DFT results

formula; symmetry; case; theory; remark; radial force constant for the shortest W–B contact (counting B atoms neighbouring W or its unrelaxed site) [eV/Å²]; W–B stretching force constant for the 2nd to 3rd nearest B atoms among the neighbors of W and of its initial site [eV/Å²]; radial force constant for the shortest W–As contact (counting As atoms neighbouring W or its unrelaxed site) [eV/Å²]; W–As stretching force constant for the 2nd to 3rd nearest As atoms among the neighbors of W and of its initial site [eV/Å²]; W–As bond-stretching force constant (4th to 5th closest As atoms among the neighbours of W and of its original site) [eV/Å²]; W–As stretching force constant for the 6th nearest As among the neighbors of W and of its initial site [eV/Å²]
cubic boron arsenide; No. 216; W_B defect, net charge -1, off-centre W in the optimised geometry, akin to an interstitial with an adjacent vacancy; DFT-PBEsol; "rough, as its electronic state depends on the k-points; sensitive to a small gap between the defect's levels"; 9.5; 7.8; 8.5; 9.0; 8.1; 7.8